DFT results

Within rev-vdW-DF2, the Langmuir–Hinshelwood step cyclo[C(CH(CH3)2)CHCHC(CH3)(O)CHCH](a) + O(a) → cyclo[C(CH(CH3)2)CHCC(CH3)(O)CHCH](a) + OH(a) over Ru(10-15) (remark: a much lower path may exist) is found to have a C-H bond length in the transition state (breaking bond) of 1.38 Å, a H–O distance in the transition state, forming bond of 1.35 Å, a magnitude of the TS imaginary frequency with the slab atoms held fixed of 1441 cm⁻¹, a total net Bader charge of the adsorbed species in the TS geometry of -1.70 e and a zero-point energy correction to the forward activation energy of -0.16 eV.